{"compound": "Al5Co2Ta", "space_group": "I4/mmm", "system": "(114) facet, NM calculation", "method": "DFT (r2SCAN)", "surface energy [J/m2]": 2.03}
{"compound": "LaMn2P2", "space_group": "I4/mmm", "method": "revTPSS", "volume [Å³/atom]": 16.3}
{"compound": "CaK2I4", "space_group": "Pbam", "method": "hybrid DFT (HSE06)", "theoretical band gap [eV]": 4.81}
{"compound": "Mn3Si2Se6", "space_group": "P-31c", "method": "DFT (r2SCAN)", "shear modulus [GPa]": 28, "Young's modulus [GPa]": 70}